Simulation summary

Task: estimate the r²SCAN result for the point defect He<sub>i</sub> in Ru3 Ta1 (#187).
Answer: single-atom helium binding energy in the host -4.27 eV, excess volume of the cell with one added He atom over the pristine cell 5.4 Å^3 and change in total cell magnetisation on addition of one helium atom 0.00 μ_B

Task: estimate the r2SCAN+rVV10 result for the point defect He<sub>i</sub> in In3 Te2 (#166).
Answer: single-atom helium binding energy in the host -0.83 eV, excess volume of the cell with one added He atom over the pristine cell 10.4 Å^3 and change in total cell magnetisation on addition of one helium atom 0.00 μ_B